Simulation summary

When AlB$_{4}$P$_{5}$ in Cm is calculated with GFN1-xTB (tight binding), the atomic volume is 13.7 Å^3/atom.

We ran rev-vdW-DF2 on WMo2 in Fmmm (+2% biaxial strain in the (100) plane) and found that its atomic volume is 16.2 Å^3/atom.

When TaZn2 in Cmmm (+1.6% uniaxial strain along [001], other dimensions held) is calculated with PW91, the calculated band-gap energy is 0.00 eV.

We ran GW (G0W0@PBE) on ZrGeO$_{4}$ in P$\bar{4}$m2 (at the lattice parameters of ZrTiO$_{4}$) and found that its calculated minimum direct band gap is 1.591 eV.

When CoZrO$_{3}$ in R3c is calculated with PBE, the unit-cell parameter c is 14.51 Å.

When Au$_{2}$Ni$_{3}$Sn$_{2}$ in Cm is calculated with PET-OMat-S (machine-learned potential), the Voigt–Reuss–Hill shear modulus is 27.06 GPa, the E$_{VRH}$ is 75.25 GPa, the Voigt-Reuss-Hill Poisson ratio ν$_{VRH}$ is 0.391, the v$_{L}$ (polycrystal) is 3.646 km/s, the aggregate shear-wave velocity V$_{S}$ is 1.544 km/s and the Debye temperature derived from elastic moduli is 202.6 K.

When YScIn$_{2}$N$_{4}$ in R$\bar{3}$m is calculated with MACE-MPA-0 (machine-learned potential), the lowest Γ-point phonon frequency excluding acoustic modes (imaginary reported as negative) is 67.41 cm^-1.

When rhombohedral Bi₂SSeTe in R3m, no. 160 (+1% biaxial strain parallel to (0001)) is calculated with PBE0@PBE, the calculated band-gap energy is 0.61 eV.

When ordered Mg$_{0.75}$Zn$_{0.25}$Se in Pm$\bar{3}$m is calculated with SevenNet-l3i5 (machine-learned potential), the lowest Γ-point phonon frequency excluding acoustic modes (imaginary reported as negative) is -61.13 cm^-1.

When KAgO in I4/mmm is calculated with r2SCAN, the calculated density is 4.100 g/cc, the nearest-neighbor distance averaged over all atoms is 2.261 Å, the lattice parameter a is 9.843 Å, the unit-cell parameter c is 5.450 Å and the mean distance d$_{avg}$ of the 4 nearest atoms from the K site is 2.708 Å. Measurements on it find a = 9.925, c = 5.458 Å. Measurements on KAgO (tetragonal, I-4) find a density of 4.01 g/cm³ (directly measured density).

When MgB$_{2}$HfO$_{6}$ in R$\bar{3}$ is calculated with GW (G0W0@PBE), the calculated band-gap energy is 7.51 eV.

When BeGa$_{2}$O$_{4}$ in P2$_{1}$/m (under biaxial strain of +3.6% in the (001) plane) is calculated with r2SCAN, the calculated band-gap energy is 3.18 eV.